We ran r2SCAN on HSE06 geometries on Sc on Zr's site in monoclinic ZrO2 (space group P21/c) (charge 0, spin 1/2, about C1 symmetry, nucleus: Sc with 7 O at 2.06 to 2.35 Å, part of the defect, 2.2 Å from the atom with the most spin) (remark: transition-metal guests' couplings missed their lab check; a lower, rearranged state exists) and found that its isotropic ⁴⁵Sc hyperfine coupling constant A$_{iso}$ is -14.1 MHz and its b(⁴⁵Sc) (where A$_{∥}$ = a + 2b) is -0.29 MHz.

When the reaction N-H* + N-ZnEt* → (N)2Zn* + C2H6 (later ligand exchange; following N-H* + ZnEt2 → N-ZnEt* + C2H6; the grafted Zn is bonded to one N and one NH2 of the surface) on β-Si$_{3}$N$_{4}$(0001) surface with 6.0 NH$_{2}$/nm² and 6.0 NH/nm² (cell area 1.50 nm²) is calculated with r2SCAN+rVV10 (remark: may be largely strain), the length of the newly formed Zn–N bond in the product is 1.91 Å.